* YScIn2N4 (R3m), Ba substituting for Y, 1 in 4: PBE total magnetic moment per cell 0.968 μB, highest spin moment of any atom 0.117 μB
* Al2GaIn2As5 (11-20) surface (R3m), slab thickness = 6.3 Å: PBE electron affinity (EA) 4.66 eV
* AlInSeTe (P3m1), Sb(Se) center (next to 3 Al), with 12.5% antimony: rev-vdW-DF2 unit-cell edge length a 4.069 Å, cell length c 17.18 Å, average nearest-neighbor distance at the 3-coordinate dopant site 2.662 Å, volumetric strain based on volume per atom 1.011 %
* NiCoFe2 (P4/mmm): MEAM (force field) lowest q = 0 optical phonon frequency ν_opt (minus sign if imaginary) 197.1 cm-1
* vacancy-ordered double perovskite Cs2TeI6 (111) surface, slab thickness = 13.4 Å: MACE-MPA-0 (machine-learned potential) surface energy γ 0.04 J/m²
* MgSnO2 (100) surface (P4/nmm), slab thickness = 9.3 Å: PBE+D3 ionisation energy 4.93 eV
* MoTiN2 (P-6m2), Mo(Ti)^{0} center, supercell size: 36 atoms, reference: pure elements: PBE defect formation energy 1.95 eV
* CsCl-type CsBr (110) surface, slab thickness = 15.0 Å: PBE+D3(BJ) (remark: doubtful: it includes the strain energy of another functional's geometry) surface energy γ 0.25 J/m²
* Na2K2OCl2 (I4/mmm): PBEsol (remark: doubtful: it relaxed to a cell whose proportions differ from the given one's by over 8%) cell volume per atom 26.1 Å^3/atom
* CdGeAs2 (Amm2): PBE (remark: doubtful: the average over energy may be far from the value at the Fermi level itself, and can even change the other way) average DOS within approximately ±0.4 eV of the Fermi level 0.288 states/eV per atom
* InAlGaN3 (P3m1), N(i)^{0} center, supercell size: 24 atoms, reference: pure elements: MACE-MPA-0+D3(BJ) (machine-learned potential) defect formation energy 2.55 eV
* sylvanite (AgAuTe4), Br(Te) center (3-fold site), 1 in every 16 substituted: LDA (remark: doubtful: it includes the strain energy of another functional's geometry) substitution energy -0.56 eV